formula; symmetry; system; method; remark; result
Si-doped polar orthorhombic Hf₀.₅Zr₀.₅O₂ (Pca2₁) with Si on 3.12% of cation sites; -; stress-free, one quasi-random Zr16Hf15SiO64 cell; r2SCAN; -; "mean static permittivity (at fixed strain) 23.9; static permittivity along the long axis a (at fixed strain) 20.7; static permittivity along b (at fixed strain) 25.5; static permittivity along the polar axis c (at fixed strain) 25.4"
hydroxylated (1̄11) surface of monoclinic HfO₂ with 2.3 terminal and 2.3 bridging OH groups per nm²; -; "surface Hf atom (bonded to 6 O, and to Cl of the adsorbate; 1.7 Å below the adsorbate-free surface's top heavy atom) beside the adsorbed product of the step O-H* + O-HfCl3* → (O)2HfCl2* + HCl (earlier: HfCl4 binds at O-H and loses Cl as HCl), coverage 0.76 per nm²"; r2SCAN+rVV10; the product may have lower forms; "shortest bond length Hf-O 2.01 Å; longest bond length Hf-O 2.23 Å; bond length Hf-Cl (to the adsorbate) 3.11 Å"
diamond cubic silicon; Fd3̄m, #227; Osᵢ, charge 0, spin 1, about Td symmetry, nucleus: Si with 4 Si at 2.36 Å, 6.08 Å from the atom with the most spin, mean of 24 alike; HSE06; -; "net spin on the atom (in its Voronoi cell) 0.004 electrons; net p spin on the atom (in its PAW sphere) 0.001 electrons"
gaseous B(vinyl)Cl2; -; name: dichloro(vinyl)borane; binary-encounter-Bethe (BEB) theory on Hartree-Fock orbitals with an ωB97M-V threshold; not checked against measurements; "peak total electron-impact ionization cross section 12.2 Å²; electron energy at the peak of the ionization cross section 73 eV"
a-Si:H with 10 at.% H (H₁₂Si₁₀₈ model); -; reaction Si-H + H2 → Si-H + H2 of one molecule with one Si-H bond, at one 1.49 Å bond picked as typical, with the attacked Si bonded to 1 H and 3 Si, and the leaving H to 1 Si; r2SCAN+rVV10; "this method missed its lab check on reaction energies; a learned potential made the glass; some cells of the glass have a lower form; an exchange, so it measures only a rearrangement of the glass"; "free energy of reaction (each gas at 1 bar, with the by-product removed to the gas, 25 °C) 0.00 eV; free energy of reaction (each gas at 1 bar, with the by-product removed to the gas, 400 °C) 0.00 eV; free energy of reaction (each gas at 1 bar, with the by-product removed to the gas, 900 °C) 0.00 eV"
low-density non-crystalline InGaZnO₄ (mass density 5.24 g/cm³); -; "O atom (bonded to 1 In and 2 Ga; 3.46 Å from the defect) at an O vacancy (charge +2; the missing O was bonded to 2 In and 2 Zn; nearest metals In at 2.0 Å, Zn at 2.2 Å, Zn at 2.3 Å, Ga at 3.4 Å and Ga at 3.8 Å)"; r2SCAN; "such values missed their lab check; a learned potential made the glass; includes a lasting rearrangement of the glass"; "quadrupole coupling C_Q of ¹⁷O 6.16 MHz; field-gradient asymmetry η 0.14"
aqueous Si-N acid hydrolysis of Si(NH₂)₂(OH)-NHSiH₃ (SiN cluster model) with H₃O⁺; -; 3 further explicit waters, etchant at 1 mol/L, associative path; ωB97M-V/SMD//B3LYP-D4; this method missed its lab check; "Gibbs energy of the third intermediate relative to the separated reactants (adduct, 25 °C) -26.0 kJ/mol; Gibbs energy of the fourth transition state relative to the separated reactants (2 H transfers, 25 °C) -3.8 kJ/mol; Gibbs energy of the fourth intermediate relative to the separated reactants (adduct, 25 °C) -72.9 kJ/mol; Gibbs energy of the fifth transition state relative to the separated reactants (Si-N breaks, 25 °C) -51.3 kJ/mol; Gibbs energy of the product complex relative to the separated reactants (25 °C) -102.9 kJ/mol"
C₂H₆ adsorbed at the Al-terminated γ-TiAl(110) surface; -; -; r2SCAN+rVV10//rev-vdW-DF2; "the same calculation in rev-vdW-DF2 missed its lab check; the slab's lower magnetic state isn't used"; "adsorption energy (negative if bound) -0.19 eV; formation energy (against CH4(g) and H2(g)) 0.62 eV"
gaseous Ta(NtBu)(NH2)2; -; name: diamido(tert-butylimido)tantalum; ωB97X-D3(BJ); -; "shortest Ta-N distance (center to ligand) 1.766 Å; longest Ta-N distance (center to ligand) 2.006 Å; smallest N-Ta-N angle 114 degrees; largest N-Ta-N angle 131 degrees"
gas-phase reaction Bi(iBu)Cl2 → BiCl2 + iBu; -; -; r2SCAN-D4//PBE0-D3(BJ); not checked against measurements; bond dissociation enthalpy at 298 K 185.0 kJ/mol
the aqueous conversion of [CeF4(H2O)4] (dodecahedral, singlet) to [CeF4(H2O)2] (octahedral, singlet); -; balanced by liquid water; ωB97M-V/SMD//B3LYP-D4 with 12 explicit outer waters and a learned potential's vibrations; "not checked against measurements; unsure by about 10 kJ/mol"; standard Gibbs energy change at 25 °C 36.0 kJ/mol
gas-phase electron–InF₂(OH) collision process yielding the InF(OH)⁺ fragment ion, a neutral F atom and 2 free electrons; -; -; PBE0-D3(BJ)//ωB97X-D3(BJ); not checked against measurements; thermochemical threshold energy at 0 K 12.63 eV
the gas-phase dissociation GaMe(CF3) → Ga(CF3) + CH3; -; -; B2GP-PLYP-D3(BJ)//ωB97X-D3(BJ); not checked against measurements; bond dissociation energy at 0 K 1.28 eV
sinoite (disilicon dinitride oxide); -; V_Si, charge +1, spin 1/2, about C1 symmetry, nucleus: N with 3 Si at 1.72 to 1.74 Å, 2.48 Å from the atom with the most spin; r2SCAN on HSE06 geometries; "the state is in doubt; in a test radical the isotropic part was over 25% off the all-electron value"; "isotropic ¹⁴N hyperfine coupling a 16.3 MHz; axial ¹⁴N hyperfine coupling b (A∥ = a + 2b) 12.3 MHz"
pentamolybdenum trisilicide; I4/mcm, #140; 0.2 at.% excess Si; PBEsol + transition-state theory with r2SCAN vibrations; "the same calculation in r2SCAN missed its lab check on diffusion in compounds; a lower path may exist"; "Arrhenius activation energy at 300 °C of the net-transport (not tracer) diffusivity of Mo (in the basal plane) 4.96 eV; log10 of the net-transport (not tracer) diffusivity of Mo in cm²/s at 100 °C (in the basal plane) -69.6; log10 of the net-transport (not tracer) diffusivity of Mo in cm²/s at 300 °C (in the basal plane) -46.6; log10 of the net-transport (not tracer) diffusivity of Mo in cm²/s at 400 °C (in the basal plane) -40.0"
InGaZnO4 (R3m) with W on 11.1% of the Zn sites (1.4×10²¹ cm⁻³); -; crystal with Ga and Zn in separate layers, periodic array of neutral dopants, at the undoped r2SCAN lattice, site symmetry m, no spin-orbit coupling; HSE06 on r2SCAN geometries; "not checked against measurements; one dopant per cell can't show mixed charge states"; number of free electrons per dopant 2